Computed values

When cubic Sr₃InO [Pm3̄m] is calculated with optB88-vdW, the theoretical band gap is 0.00 eV.